DFT results

At the r²SCAN+rVV10 level, trigonal tin rhenium telluride (SnReTe4) (P3m1) shows a density of 7.870 g/cm³, a mean distance to the nearest neighbour of 2.818 Å, a lattice constant a of 3.974 Å, a lattice constant c of 12.58 Å and a mean distance from the Re site to its 6 nearest neighbours of 2.719 Å.
At the DFT (PBEsol) level, tetragonal intermetallic FeCoPt6 (P4mm) shows a density of 18.79 g/cm³, a mean distance to the nearest neighbour of 2.704 Å, a lattice constant a of 3.848 Å, a lattice constant c of 7.674 Å and a mean distance from the Fe site to its 12 nearest neighbours of 2.721 Å.
In experiments on Li3P (P63/mmc), the density is 1.43 g/cm³ (Na3As type, 298 K) and a = 4.273, c = 7.595 Å (Na3As type). At the DFT (PBEsol) level, Na3As-type Li3P shows a density of 1.500 g/cm³ and a lattice constant a of 4.201 Å.
Experiment gives TiSb (P63/mmc) a = 4.07 Å (NiAs type, X-ray diffraction). According to r2SCAN meta-GGA, hexagonal titanium antimonide (TiSb) (P6_3/mmc) (wurtzite-type initial configuration) has a density of 5.261 g/cm³, a mean distance to the nearest neighbour of 2.737 Å, a lattice constant a of 4.752 Å, a lattice constant c of 5.475 Å and a shortest distance from Ti to another atom of 2.737 Å.
According to DFT (PBEsol), monoclinic ScGa2B3N6 (Cm) has a density of 4.695 g/cm³, a mean distance to the nearest neighbour of 1.664 Å, a lattice constant a of 10.64 Å, a lattice constant b of 2.909 Å, a lattice constant c of 7.123 Å and a β of the conventional cell of 105.1 °.
According to DFT (PBE), cubic tantalum cobalt germanide (Ta4Co7Ge6) (Im-3m) has a density of 11.31 g/cm³, a mean distance to the nearest neighbour of 2.489 Å, a lattice constant a of 7.729 Å and a mean distance from the Ta site to its 12 nearest neighbours of 2.754 Å.
According to DFT (PBE), Hf2Zr3Se10 (C2/m) has a density of 7.053 g/cm³, a mean distance to the nearest neighbour of 2.689 Å, a lattice constant a of 12.64 Å, a lattice constant b of 5.003 Å, a lattice constant c of 12.01 Å and a β of the conventional cell of 118.3 °.
At the DFT (PBEsol) level, MnCoFe6 (R-3m) shows a density of 8.592 g/cm³, a mean distance to the nearest neighbour of 2.412 Å, a lattice constant a of 3.939 Å, a lattice constant c of 19.37 Å and a mean distance from the Fe site to its 8 nearest neighbours of 2.415 Å.
According to DFT (PBEsol), tetragonal Te2MoO9 (P4/mmm) has a density of 5.000 g/cm³, a mean distance to the nearest neighbour of 1.894 Å, a lattice constant a of 3.799 Å and a mean distance from the Te site to its 6 nearest neighbours of 1.903 Å.
According to DFT (PBE), rhombohedral intermetallic AuAgPb6 (R-3m) has a density of 11.12 g/cm³, a mean distance to the nearest neighbour of 3.190 Å, a lattice constant a of 5.168 Å, a lattice constant c of 29.99 Å and a mean distance from the Pb site to its first shell of neighbours of 3.360 Å.
At the DFT (PBEsol) level, orthorhombic Co2GeSi (Pmn2_1) shows a density of 7.586 g/cm³, a mean distance to the nearest neighbour of 2.285 Å, a lattice constant a of 2.961 Å, a lattice constant b of 5.394 Å, a lattice constant c of 5.991 Å and a mean distance from the Co site to its 10 nearest neighbours of 2.516 Å.
According to DFT (PBE), cubic strontium titanium tin oxide (Sr2TiSnO6) (Fm-3m) has a density of 5.585 g/cm³, a mean distance to the nearest neighbour of 2.147 Å, a lattice constant a of 8.045 Å and a mean distance from the Sr site to its 3 nearest neighbours of 2.845 Å.